Calculated properties

Ta2Nb2CuAgAl10 [I4/mmm, No. 139] (+2% biaxial strain in the (001) plane) was studied in PBE, where its strain perpendicular to the (001) plane equals -1.399 %.

Sr2HfTiO6 [P4/m, No. 83] (-1.5% biaxial strain in the (001) plane) was studied in PBE, where its strain perpendicular to the (001) plane equals 0.984 %.

Ge2CO2 [I-4m2, No. 119] (+0.5% biaxial strain in the (001) plane) was studied in PBE+D3(BJ), where its strain perpendicular to the (001) plane equals -0.787 %.

Au8O3S [P-42m] (-1.6% biaxial strain in the (001) plane) was studied in PBEsol, where its strain perpendicular to the (001) plane equals 2.955 %.

tetragonal lanthanum oxychloride (-1.5% biaxial strain in the (001) plane) was studied in PBE, where its strain perpendicular to the (001) plane equals 2.048 %.

Within r2SCAN, ThPt2Si2 [P4/nmm] (-3% biaxial strain in the (001) plane) is found to have a strain perpendicular to the (001) plane of 3.898 %.

HoCoCd2Ga3 [P-4m2, No. 115] (-1.5% biaxial strain in the (001) plane) was studied in PBE, where its strain perpendicular to the (001) plane equals 1.579 %.

Within PBEsol, NaPd3 [I4/mmm, No. 139] (+3% biaxial strain in the (001) plane) is found to have a strain perpendicular to the (001) plane of -4.189 %.

Mg2CdZnO4 [P4/mmm, No. 123] (-3% biaxial strain in the (001) plane) was studied in PBEsol, where its strain perpendicular to the (001) plane equals 2.950 %.

YPbPS [P4/mmm, No. 123] (-3% biaxial strain in the (001) plane) was studied in PBE, where its strain perpendicular to the (001) plane equals 0.803 %.

HfGeSi2O8 [I-4m2, No. 119] (+1.6% biaxial strain in the (001) plane) was studied in PBE, where its strain perpendicular to the (001) plane equals -1.097 %.

Within PBEsol, La2CoO4 [I4/mmm, No. 139] (+1% biaxial strain in the (001) plane) is found to have a strain perpendicular to the (001) plane of -0.810 %.